Calculated properties

With DFT (PBEsol), we obtain for the (110) face of β-silicon carbide (slab thickness 12.3 Å, H-passivated) an electron affinity (EA) of 3.38 eV.
Calculations on the (110) face of tetragonal Ge1 Si2 Sn1 (P4/mmm, #123) (film 13.6 angstroms in thickness) with DFT (PBE) yield a surface formation energy of 0.35 J/m^2.
Calculations on the (010) face of monoclinic In1 S3 Sc1 (Cm, #8) (film 7.6 angstroms in thickness) with DFT (r2SCAN) yield a theoretical E<sub>g</sub>^dir of 1.862 eV.
Calculations on the (110) face of cubic Au1 Ga1 Li2 (F-43m, #216) (film 6.5 angstroms in thickness) with DFT (PBEsol) yield a nearest-neighbor distance averaged over all atoms of 2.590 Å, a geometric slab thickness excluding atomic radii of 4.706 Å and a shortest interatomic contact of 2.503 Å.
Calculations on a neutral Al monovacancy in trigonal Al2 Ni1 (P-3m1, #164) (27-atom simulation cell, Ni-rich chemical potentials) with DFT (r2SCAN) yield a defect formation energy of 1.26 eV.
With DFT (r2SCAN), we obtain for I replacing Te in cubic Mg3 Te4 Zn1 (P-43m, #215) (sublattice concentration 1/16) (remark: doubtful) a net spin magnetisation per cell of 0.249 μ_B and a highest spin magnetic moment among all atomic sites of 0.038 μ_B.
With DFT (PBEsol), we obtain for the (010) surface of FeNiB2 (Pmn21) (5.1 Å film) a surface formation energy of 2.77 J/m^2.
With HSEsol, we obtain for the (100) face of tetragonal hafnium oxide (film 9.0 angstroms in thickness) a theoretical band gap of 4.51 eV. Measurements on HfO2 (phase not stated) find a band gap of 6.0 eV (gate oxide).
Calculations on Ga3Al2NP4 (R3m) with DFT (PBE) (remark: doubtful: it includes the strain energy of another functional's geometry) yield a ΔE<sub>f</sub> of -0.40 eV per atom.
With DFT (PBE), we obtain for the (100) face of orthorhombic Mo1 Si4 W1 (Cmmm, #65) (film 6.8 angstroms in thickness) a density of states within about 0.2 eV of the Fermi energy of 0.670 states/eV per atom.
Calculations on the (110) face of cubic Nb1 Ru2 Ti1 (Fm-3m, #225) (film 8.7 angstroms in thickness) with SevenNet-0 (machine-learned potential) yield a surface formation energy of 1.32 J/m^2.
With PBE+D3(BJ), we obtain for In3GaSe2S2 (P3m1) an a-axis lattice constant of 3.881 Å and a unit-cell edge length c of 16.22 Å.
Calculations on GaBAl10N12 (P1) with PBEsol+D3 yield a theoretical band gap of 3.68 eV.
With PBE+D4, we obtain for a freestanding sheet of Ga4 S1 Se3 (remark: doubtful) an ionization potential (IP) of 5.85 eV.
With MS2, we obtain for a sheet of GeIn2Te4 a density of states within about 0.4 eV of the Fermi energy of 0.246 states/eV per atom.
Calculations on trigonal Ba3 Nb2 O9 Zr1 (P-3m1, #164) with DFT (r2SCAN) yield a density of states within about 0.4 eV of the Fermi energy of 0.236 states/eV per atom.
With PET-OMAD-S (machine-learned potential), we obtain for Hg replacing Al (site 1 of 2) in trigonal Al1 Ga2 Sb3 (P3m1, #156) (sublattice concentration 1/6) a substitution energy of 0.81 eV.
Calculations on the (010) surface of FeAsS (P21/c) (8.4 Å film) with DFT (PBE) (remark: doubtful: it includes the strain energy of another functional's geometry) yield a surface formation energy of 1.18 J/m^2.
With DFT (PBEsol), we obtain for the (10-11) face of tistarite (titanium(III) oxide) (film 8.3 angstroms in thickness) a density of states within about 0.2 eV of the Fermi energy of 0.447 states/eV per atom.
With r2SCAN+D3(BJ)-ATM, we obtain for In6PAs5 (P3m1) a theoretical maximum gap around the Fermi energy of 0.261 eV and a theoretical electronic gap between occupied and empty levels of 0.261 eV.
Calculations on O replacing N (site 2 of 4) in monoclinic In1 N7 Sc6 (C2/m, #12) (sublattice concentration 1/14) with r2SCAN+SOC yield a theoretical maximum gap around the Fermi energy of 0.934 eV and a theoretical electronic gap between occupied and empty levels of 0.000 eV.
With DFT (LDA), we obtain for trigonal Al2 Ga1 In9 N12 (P31m, #157) a V/N of 14.1 Å^3/atom.
With PET-MAD-S 1.6 (machine-learned potential), we obtain for trigonal Au8 K3 Na1 (P3m1, #156) a transverse sound velocity v<sub>t</sub> of the polycrystalline aggregate of 1.452 km s⁻¹ and an elastic Debye temperature θ<sub>D</sub> of 172.5 K.
With DFT (LDA), we obtain for a freestanding sheet of Ga3 In3 S2 Se4 a mixing energy relative to isostructural In<sub>3</sub>Se<sub>2</sub>S and Ga<sub>3</sub>Se<sub>2</sub>S sheets of 18.31 meV/atom.